Simulation summary

## AgInTeSe (space group I2_12_12_1)
HISS+SOC results
theoretical band gap: 1.18 eV

## K2NaN9 (space group C2/m)
evGW0@r2SCAN results
theoretical band gap: 7.45 eV

## Li2BaSe2 (space group P-3m1)
TASK results
theoretical band gap: 4.05 eV

## GaAlNAs (space group Pmn2_1), cell parameters taken from GaAlNP
r2SCAN meta-GGA results
theoretical band gap: 0.00 eV